Calculated properties

## Ag1 N1 O4 Rb2 in Pca2_1
HSE06 results
calculated band gap E_g: 2.2 eV

## B2 C1 Mg1 in Amm2
r2SCAN results
calculated band gap E_g: 0.0 eV

## Li3 Mg1 Ni3 O8 Ru1 in P2
HSE06 results
calculated band gap E_g: 1.9 eV

## molybdenum iridium germanide (Mo4Ir5Ge) in Pmc2_1
r2SCAN results
calculated band gap E_g: 0.0 eV